Calculated properties

r2SCAN+rVV10 run on Lu-doped monoclinic HfO2 (P21/c) with Lu on 6.25% of cation sites and charge-compensating vacancies on 1.56% of O sites, coherent with the (001) plane of the polar phase at +2% biaxial strain, in its own most stable orientation, one SQS supercell (Hf30Lu2O63) finished: mean Lu charge state from Bader partitioning, positive for electron loss = 2.20 e, mean Hf charge state from Bader partitioning, positive for electron loss = 2.72 e, mean O charge state from Bader partitioning, positive for electron loss = -1.36 e